First-principles data

compound & case & theory & remark & result \\
\hline
an isolated pair of neutral Cr and Zr atoms & lowest electronic state found, relative to the separate atoms & scalar-relativistic LDA & not checked against measurements & interatomic potential energy U(r) at r = 0.25 Å 9875.4 eV; interatomic potential energy U(r) at r = 0.3 Å 6562.9 eV; interatomic potential energy U(r) at r = 0.35 Å 4376.0 eV; interatomic potential energy U(r) at r = 0.4 Å 3022.3 eV; interatomic potential energy U(r) at r = 0.45 Å 2167.6 eV; interatomic potential energy U(r) at r = 0.5 Å 1588.7 eV \\
two-atom system of uncharged Mg and Sc in free space & most stable electronic state found, E = 0 for the dissociated atoms & scalar-relativistic ωB97M-V & not checked against measurements & interatomic potential energy U(r) at r = 1 Å 72.07 eV; interatomic potential energy U(r) at r = 1.1 Å 49.20 eV; interatomic potential energy U(r) at r = 1.2 Å 33.35 eV; interatomic potential energy U(r) at r = 1.3 Å 23.03 eV; interatomic potential energy U(r) at r = 1.4 Å 16.35 eV; interatomic potential energy U(r) at r = 1.5 Å 11.84 eV \\
an isolated pair of neutral Na and Ga atoms & lowest electronic state found, relative to the separate atoms & scalar-relativistic Hartree-Fock & not checked against measurements & interatomic potential energy U(r) at r = 0.15 Å 11355.9 eV; interatomic potential energy U(r) at r = 0.2 Å 6529.0 eV; interatomic potential energy U(r) at r = 0.25 Å 4175.1 eV; interatomic potential energy U(r) at r = 0.3 Å 2735.4 eV; interatomic potential energy U(r) at r = 0.35 Å 1850.2 eV; interatomic potential energy U(r) at r = 0.4 Å 1293.9 eV \\
an isolated pair of neutral Ca and Sb atoms & lowest electronic state found, relative to the separate atoms & scalar-relativistic PBE0 & not checked against measurements & interatomic potential energy U(r) at r = 2 Å 3.493 eV; interatomic potential energy U(r) at r = 2.2 Å 1.095 eV; interatomic potential energy U(r) at r = 2.4 Å -0.242 eV; interatomic potential energy U(r) at r = 2.6 Å -0.921 eV \\